Calculated properties

carbon-depositing step CHC* → CH* + C* on the (100) face of iridium by harmonic transition-state theory on r2SCAN+rVV10//rev-vdW-DF2 (remark: the same calculation in rev-vdW-DF2 missed its lab check on barriers) → log10 k_fwd (s⁻¹) at 200 °C -0.9, log10 k_fwd (s⁻¹) at 300 °C 1.6, log10 k_fwd (s⁻¹) at 400 °C 3.3, log10 of the reverse rate coefficient in s⁻¹ per surface site at 300 °C, for unit coverages of the reacting species -5.1
Nd-substituted BaZrO3 perovskite (2 Nd replacing Ba, 1 Ba vacancy, 8-f.u. cell), putative ground state (lowest found), stress-free, Pmm2, pseudocubic a ≤ b ≤ c, single domain at 0 K, constant-strain (clamped) response by LDA (remark: not checked against measurements; the cell is polar, so this may be a frozen ferroelectric's response) → large-signal permittivity along c over ±1 MV/cm 40.4, polarization change ΔP along c under an applied field of 1 MV/cm 3.49 μC cm⁻², stored energy density U under an electric field of 1 MV/cm along c 1.74 J/cm³
Mo (Im-3m), randomly placed Nb atoms on Mo sites, 25.0 per 100 lattice sites by PBEsol → ρ 10.0 g/cm³, (V − V_perfect)/V_perfect at equal number of lattice sites (uncertainty ≥ 0.5 pp) 3.7 %
molybdenum disilicide (I4/mmm), antisite disorder, long-range order 0.76, with 1 for full order and 0 for random, initialized ferromagnetically, frozen ions, averaged over crystal directions by r2SCAN + Kubo-Greenwood on PBEsol geometries (remark: not checked against measurements; the true value may be far higher, owing to localization; the host has few or slow carriers, so it may be off severalfold; run without spin, though such a defect may be magnetic; this functional tends to overestimate metals' moments; relaxed without spin) → residual electrical resistivity of the up-spin subband alone (initial moments taken as spin up) 870 uOhm cm, spin-down residual resistivity (spin antiparallel to the initial moments) 870 uOhm cm
zinc blende GaN with Sr on 4.17% of the cation sites and Si on 4.17% of the cation sites, stress-free, one quasi-random Ga44Sr2Si2N48 cell by r2SCAN+rVV10 → mean Bader net atomic charge on gallium 1.65 e, mean Bader net atomic charge on silicon 3.13 e, mean Bader net atomic charge on strontium 1.41 e, mean Bader net atomic charge on nitrogen -1.70 e
bare Cu2O(111), Cl atom (in Cl2HSi; bonded to Si) of reacted SiHCl3 (split into Cl2HSi (on Cu and O) and Cl (on Cu)), coverage 0.81 per nm² by r2SCAN ΔSCF on r2SCAN+rVV10 geometries (remark: not checked against measurements; another termination may be more stable; the surface is metastable, as it has a lower form; includes a rearrangement of the slab; other products may be lower) → initial-state contribution to the Cl 2p3/2 core-level shift relative to Cl bonded to Si in gas-phase SiHCl3 0.48 eV
a single Pt adatom on bare TaC(100) by r2SCAN+rVV10 → distance to the closest Ta atom at the transition state for the easiest surface hop 2.57 Å, Δz from the clean surface's topmost atom, at the saddle point of the hop with the lowest activation energy 1.94 Å, Bader charge at the saddle point of the lowest-barrier hop -0.68 e, unsigned Hirshfeld spin moment of the adatom in the transition state for the easiest hop 0.00 Bohr magnetons
amorphous Ga2O3, O atom (bonded to 3 Ga; 3.15 Å from the defect) at interstitial H (charge +1; as a hydroxyl; nearest metals Ga at 2.5 Å, Ga at 2.5 Å, Ga at 2.7 Å, Ga at 2.9 Å and Ga at 3.1 Å) by HSE06 on r2SCAN geometries (remark: such values missed their lab check; a learned potential made the glass) → ¹⁷O quadrupolar coupling constant C_Q 5.68 MHz
IrSi (Pnma), Mn on Si's site, rich limits set by the pure elements or spontaneous vacancies, ignoring other compounds by r2SCAN (remark: not checked against measurements) → heat of solution of bulk manganese at the Ir-rich limit 0.35 eV, heat of solution of bulk manganese at the Si-rich limit 1.81 eV
Na_i in amorphous Ni60Nb40, inserted into the largest voids, then relaxed, average over sites by r2SCAN (remark: this method missed its lab check; a learned potential made the glass; single hops understate the barrier to diffusion) → lowest single-hop migration barrier 2.06 eV
indium gallium zinc oxide (R3m), vacancy on O's site, ordered structure, O site coordinated by 1 Ga and 3 In, neutral charge state by HSE06 (partly with r2SCAN force constants) + T-matrix (remark: not checked against measurements; the real, disordered material conducts heat much less well; a lower structure may have been missed; this charge state may not be the stable one) → lowest frequency of resonant phonon scattering, identified from phase shifts, sharp or broad 2.1 THz
monoclinic hafnia, (Mg_{Hf}–S_{O}) defect complex, charge -1, spin 1/2, on the O site with 3 Hf at a mean 2.08 Å, about C1 symmetry, nucleus: S with 1 O at 2.31 Å, 1 Mg at 2.36 Å and 3 Hf at 2.47 to 2.88 Å, part of the defect and with the most spin by HSE06 (remark: this charge is never the stable one) → quadrupole coupling constant (QCC) eQV_zz/h for sulfur-33 -33.8 MHz, EFG asymmetry (Vxx − Vyy)/Vzz 0.16, Voronoi spin population of the atom 0.489 electrons, s contribution to the site's PAW-sphere spin magnetisation 0.020 electrons, p-projected spin magnetization within the atom's PAW sphere 0.311 electrons, d-orbital spin population in the atom's PAW sphere 0.006 electrons
free-standing (-111) slab of monoclinic (P21/c) HfO2 with 6 cation layers, 2×1 cell, bare, 2 Y_Hf + 1 V_O per 87 Å² cell, dopants in the second cation layer by r2SCAN on r2SCAN+rVV10 geometries (remark: the same calculation in r2SCAN+rVV10 missed its lab check; includes a move of the O vacancy to the surface) → E_seg(Y) relative to the slab's central layers (negative means segregation is preferred) -0.259 eV per Y
SiO2 (amorphous, 1.4 free OH/nm²), one impact of a neutral 5 eV Cl atom, incident along the normal, aimed at a point 0.1 Å from the highest Si atom, on a line that passes 1.28 Å from O at the top and 1.96 Å from H 0.1 Å above the top, slab at 0 K, at the moment of the greatest force on the projectile by r2SCAN+rVV10 on r2SCAN geometries (remark: not checked against measurements; one trajectory, not a mean; a learned potential made the glass) → potential energy U, with U = 0 for the slab at rest and the projectile infinitely far away 2.39 eV
reaction HfCpCl2* → HfCl2* + (Cp)* on Si-terminated HfSi(210) (axes b < c < a) by harmonic transition-state theory on rev-vdW-DF2 (remark: this method missed its lab check on barriers; DFT didn't follow the whole path) → log10 k_fwd (s⁻¹) at 200 °C -1.4, log10 k_fwd (s⁻¹) at 300 °C 1.1, log10 k_fwd (s⁻¹) at 400 °C 3.0, log10 of the reverse rate coefficient in s⁻¹ per surface site at 300 °C, for unit coverages of the reacting species 8.2
amorphous In-Ga-Zn oxide (In:Ga:Zn = 3:2:1), Ga atom (bonded to 4 O at 1.82 to 1.92 Å), defect-free, quenched sample 7 by r2SCAN (remark: such values missed their lab check; a learned potential made the glass) → ⁷¹Ga quadrupole coupling constant (C_Q) 20.2 MHz, electric-field-gradient (EFG) asymmetry η 0.26
gaseous GeBr2I2, name: dibromodiiodogermane by binary-encounter-Bethe (BEB) theory on G0W0 levels//ωB97X-D3(BJ) (remark: not checked against measurements) → electron energy at which the ionization cross section peaks 56 eV
reaction Ta(NH3)(Cp)* → Ta(NH2)(Cp)* + H* on N-terminated ε-TaN(10-11) by harmonic transition-state theory on r2SCAN+rVV10//rev-vdW-DF2 (remark: the same calculation in rev-vdW-DF2 missed its lab check on barriers; the barrier may be far too high, as the path may not begin at the reactant's lowest pose) → log10 k_fwd (s⁻¹) at 200 °C 4.7, log10 k_fwd (s⁻¹) at 300 °C 6.4, log10 k_fwd (s⁻¹) at 400 °C 7.6, log10 of the reverse rate coefficient in s⁻¹ per surface site at 300 °C, for unit coverages of the reacting species -7.3
Pd2Al3 (P-3m1), D513, (10-11) plane sheared toward [-12-10], other stresses relaxed by r2SCAN (remark: the indices depend on the axes' setting, which may be turned 180° about c from the usual one; past the first instability in r2SCAN) → separation of the palladium–aluminum neighbours most extended by the load when sheared to 24.5% strain 2.899 Å, separation of the palladium–aluminum neighbours most extended by the load when sheared to 25.7% strain 2.925 Å, separation of the palladium–aluminum neighbours most extended by the load when sheared to 28% strain 2.974 Å, separation of the palladium–aluminum neighbours most extended by the load when sheared to 31.5% strain 3.053 Å
a single Si adatom on Pt(100) by transition-state theory on RPBE with r2SCAN+rVV10's prefactor (remark: the same calculation in r2SCAN+rVV10 missed its lab check on barriers) → single-path hopping rate in the most favorable direction at 25 °C 2.3e-12 s⁻¹, single-path hopping rate in the most favorable direction at 100 °C 2e-07 s⁻¹, single-path hopping rate in the most favorable direction at 250 °C 0.084 s⁻¹, single-path hopping rate in the most favorable direction at 400 °C 110 s⁻¹
amorphous 1:1:4 indium-gallium-zinc oxide, In atom (bonded to 6 O; 3.77 Å from the defect) at an O vacancy holding one H (charge -1; as H on metal; the missing O was bonded to 1 In and 3 Zn; nearest metals Zn at 1.7 Å, Zn at 1.9 Å, Zn at 2.0 Å, In at 2.4 Å and Zn at 3.6 Å) by r2SCAN (remark: not checked against measurements; a learned potential made the glass; it may ionize in a larger cell; metals trap two of the electrons, and in HSE06 such forms are almost never as stable as charge +1; includes a lasting rearrangement of the glass; without the cell's charged background, about 0.2 eV higher per unit of positive charge; with the core hole its sign may differ) → initial-state indium 1s core-electron binding energy minus its mean value in the film without defects 0.04 eV, In 1s binding energy shift in the initial-state approximation, relative to the same atom without the defect -0.11 eV
bare wurtzite ZnO(10-10), ordered monolayer of the amine C10H6F17N (R-NH2 → RNH2*, R = 1H,1H,2H,2H-perfluorodecyl), 2.39 molecules per nm², 2 per cell by rev-vdW-DF2 → number of tail bonds in the gauche conformation 0 per cell, average number of bonds formed with the substrate 1 per molecule, average N(molecule)–Zn(surface) bond distance 2.06 Å
Ru(0001) with a (2×2) O adlayer at quarter-monolayer coverage in hcp hollows, gain peak (mostly the rock of CH3 bonded to C) in the infrared difference spectrum (after less before, reacting groups only, field normal to the surface, 20 cm-1 line width) of the step ZnEt2 → ZnEt* + Et*, computational cell 1.0 nm² in area by r2SCAN+rVV10 (remark: not checked against measurements; the product may have lower forms) → increase in infrared intensity per cell (equivalent single line of the same height) 27 km/mol
reaction of [ReO3(OH)(H2O)] with C4H6O6 in water to give [ReO3(C4H5O6)(H2O)] and H2O, ligand, in any protonation state: L-tartrate by PBE0-D3(BJ)/SMD//B3LYP-D4 with 12 explicit outer waters (remark: not checked against measurements, and ωB97M-V/SMD's mean absolute error on binding constants is 2.5 log units; a species may have a lower form) → decimal logarithm of the equilibrium constant K at 25 °C 4.1
an extra Sc atom in organosilicate glass (SiCOH) with one methyl group to three Si, charge 0, mean over cells' lowest sites by r2SCAN+rVV10 on r2SCAN geometries (remark: not checked against measurements; the glass is a bond-switching model) → insertion energy relative to bulk Sc 0.92 eV, dissolution energy with respect to a free Sc atom -3.28 eV
a shorted capacitor of polar (Pca21) ZrO2 (001) between Mo(110) electrodes, 8 cation planes thick, bcc Mo strained to fit the film, abrupt single-domain model, polarization counted from cubic fluorite, polarized from bottom to top, with one O moved from the film's outermost layer into the electrode at the top interface, one per 80 Å², neutral cell, planes counted from the interface that the polarization points away from by r2SCAN+rVV10 (remark: not checked against measurements) → cation ⟨q_Bader⟩ in cation layer 1 2.45 e, cation ⟨q_Bader⟩ in cation layer 2 2.68 e, cation ⟨q_Bader⟩ in cation layer 3 2.68 e, cation ⟨q_Bader⟩ in cation layer 4 2.68 e, cation ⟨q_Bader⟩ in cation layer 5 2.68 e, cation ⟨q_Bader⟩ in cation layer 6 2.68 e
cyclo[CH2CH2CH2CH2CH2CH2CHCH] adsorbed on Rh(100) by detailed balance with unit sticking on rev-vdW-DF2 (remark: this method missed its lab check on binding energies) → desorption rate constant at 200 °C, log10(k/s⁻¹) -2.1, desorption rate constant at 300 °C, log10(k/s⁻¹) 1.4, desorption rate constant at 400 °C, log10(k/s⁻¹) 3.8
the product complex of the gas-phase ligand exchange V(N(CH3)2)4 + SiH2Cl2 → V(N(CH3)2)3Cl + SiH2ClN(CH3)2, doublet by ωB97X-D3(BJ) → r_Si–N (bond formed during the reaction) 1.70 Å, Mayer bond order of the Si–N bond formed in the reaction 1.13
gaseous MoH(CO)5, name: pentacarbonylhydridomolybdenum by binary-encounter-Bethe (BEB) theory on G0W0 levels//ωB97X-D3(BJ) (remark: not checked against measurements) → peak total electron-impact ionisation cross-section 21.1 Å², electron energy at which the ionization cross section peaks 86 eV
monolayer of TiOI2 isostructural with NbOI2, uniform switching path, fixed lattice constants by r2SCAN (remark: not checked against measurements) → polarization reversal barrier 134.07 meV per 8-atom cell
Ti2CN (I41/amd), O trapped at a vacancy of Ti, O coordination: 5 Ti, host C off-site, includes vacancy creation, reference states: gaseous O2 for O, pure element for removed Ti by RPBE on rescaled r2SCAN geometries (remark: not checked against measurements) → E_sol (no ZPE) 2.09 eV, heat of solution with the ZPE correction calculated in r2SCAN 2.12 eV
H-terminated Ge(100)-(2×1) (one H per dimer atom), C atom (in C4H10AlO; bonded to 3 H and Al) of the adsorbed product of the step Ge-H* + AlMe2(OiPr) → Ge-AlMe(OiPr)* + CH4, θ = 0.78 nm⁻² by PBEsol ΔSCF on r2SCAN+rVV10 geometries (remark: not checked against measurements; the product may have lower forms) → ΔBE(C 1s) vs. C bonded to 3 H and Al in AlMe2(OiPr)(g) -1.27 eV